Calculated properties

Crystal, Space group, Case, Functional, Remark, Result, experiment
HfZrGeSiO8, "Pm, #6", -, DFT-PBEsol, doubtful: the cell and its end members may not have kept one structure, energy relative to the composition-weighted average of Hf2GeSiO8 and Zr2GeSiO8 in their Pm forms 0.505 meV/atom, -
(11-20)-oriented NaSnN surface, "P63mc, #186", film 5.0 angstroms in thickness, DFT-PBEsol, -, IP 2.98 eV, -
W3S5Te, -, nanosheet, DFT-PBEsol, -, unit-cell parameter a 3.205 Å; b-axis length 16.55 Å; thickness between the outermost atoms 3.563 Å, -
lithium hexafluoroniobate (LiNbF6), "R-3, #148", "Ru incorporated on the Nb sublattice (Ru_Nb), substitution level 1/4", DFT-PBE, -, total spin moment m_s of the cell 3 μB; maximum spin magnetic moment on a single atom 2.107 μB, -
2H-tin disulfide, "P-3m1, #164", "nanosheet, layer number N = 1", HSE06@PBE, -, IP 7.32 eV, "SnS2 (P-3m1): ionisation energy = 6.44 eV (single crystal, 300 K, slight surface contamination, possible band bending, XPS)"
InGaPAs, R3m, "(11-20) surface, 6.2 Å film", HSE06@PBE, -, computed E_g 1.11 eV, -
PdNiAuAg, "Cm, #8", -, EAM (force field), -, bulk modulus K 156 GPa, -
(001)-oriented AgCu2Sn surface, "Cmcm, #63", film 4.4 angstroms in thickness, DFT-PBEsol, -, mean nearest-neighbour (NN) spacing 2.632 Å; film thickness (nucleus to nucleus) 2.618 Å; closest atom–atom distance 2.553 Å, -
nickel hydride (NiH), "Fm-3m, #225", "(110) surface, film 9.1 angstroms in thickness", DFT-r2SCAN, -, E_vac − E_F 4.42 eV, -
rhombohedral Sb, R-3m, "neutral O interstitial, 32-atom cell, from the pure elements", PBE+D4, doubtful: it includes the strain energy of another functional's geometry, E_f -0.80 eV, -
(110)-oriented KTlI2 surface, "P4/mmm, #123", film 6.1 angstroms in thickness, DFT-PBE, -, IP 5.33 eV, -
Nb3SbO10, "Cm, #8", -, DFT-PBE, doubtful: it includes the strain energy of another functional's geometry, enthalpy of formation -2.28 eV/atom, -